First-principles data

Calculations on trigonal Cd8S3SeTe4 (P3m1) with r²SCAN yield an energy of formation of -0.64 eV per atom.
With PET-MAD-S 1.6+D3(BJ) (machine-learned potential), we obtain for triclinic SAt (P-1) a volume of 37.4 Å³ per atom.